Calculated properties

Rh3Cu (11-20) [R-3m, no. 166], 4.0 Å thick layer | r2SCAN meta-GGA | WF 4.23 eV
CaZn3Ga (100) [I4mm, no. 107], 8.3 Å thick layer | WC | WF 3.49 eV
Ca3IrAl3Si2 (10-10) [P-62m, no. 189], 5.9 Å thick layer | rVV10 | WF 3.43 eV
CrAl3, (0001) slab, t ≈ 9 Å, outermost Al atoms replaced with In | DFT-LDA (remark: doubtful) | WF 4.13 eV
CaTl3 (311) [Pm-3m, no. 221], 7.2 Å thick layer | HSE06 hybrid DFT | WF 3.28 eV
Ti3Sn2N5 [C2/m], (100) surface, 20.0 Å film | BEEF-vdW | WF 3.92 eV
HfAuAl [P-6m2], (11-20) surface, 4.4 Å film | DFT (PBEsol) | WF 4.55 eV
CaPd3Au2 [R-3m], (0001) surface, 21.0 Å film | r2SCAN meta-GGA | WF 3.67 eV